At the r2SCAN level, ZrTa [Fd3̄m] (spin polarisation off) shows an average volume per atom of 21 A^3/atom.

At the r²SCAN+U level, Li2Cr3TiO8 [R-3m] shows an average volume per atom of 10 A^3/atom.